crystal  space group  case  functional  remark  result
cubic SrTiO3  Pm-3m  P on O's site  r2SCAN with HSE06 band edges  an unsure finite-size correction; the host's gap is unsure; this method missed its lab check  (+3/+5) charge transition level above the VBM 2.52 eV; (+3/+5) charge transition level below the CBM 0.81 eV
rutile GeO$_2$  P4$_2$/mnm  H at the O position  DD-RSH-CAM  a lower state may be missing; a charge may not be stable; the host's gap may be too wide; this method missed its lab check  (−1/+1) charge transition level above the VBM 5.21 eV; (−1/+1) charge transition level below the CBM 0.02 eV
c-In$_2$O$_3$  -  Li at the In position, in its lowest form at each charge  HSE06 hybrid DFT  not checked against measurements  (−2/0) charge transition level above the VBM 1.71 eV; pressure coefficient of the energy separation from the VBM up to the (0/-2) level 11 meV/GPa; pressure coefficient of the energy separation from the (0/-2) level up to the CBM 26 meV/GPa
a vacancy of S beside a vacancy of S across the layer in free-standing monolayer 1T-ZrS2  -  -  HSE06 hybrid DFT  a shallow level, mostly set by the cell's size; depends on the cell's size; the same atoms are lower as another defect; such values missed their lab check  (0/+1) charge transition level above the VBM 1.81 eV; (0/+1) charge transition level below the CBM 0.24 eV; ε(+1/0) − E$_{vac}$ -5.30 eV